With DFT-HSE06, we obtain for indium arsenate (space group Cmcm) a calculated min. direct gap of 3.67 eV and a calculated band gap including spin-orbit coupling of 3.49 eV.

Calculations on YUO4 (space group I41/amd) with DFT-HSE06 yield a calculated min. direct gap of 2.71 eV.